First-principles data

Formula  Symmetry  Method  Result
orthorhombic Mn₃FeRh₄  Pmmm  r2SCAN+SOC  orbital moment of Fe for a-axis magnetisation 0.060 Bohr magnetons; orbital moment μL of Fe for b-axis magnetisation 0.061 Bohr magnetons
tetragonal Ni₂RhCu  I4/mmm  r2SCAN+SOC  Rh orbital magnetic moment (spin quantization axis along c) 0.057 Bohr magnetons; Cu orbital magnetic moment (spin quantization axis along c) 0.006 Bohr magnetons; orbital moment of Rh for a-axis magnetisation 0.057 Bohr magnetons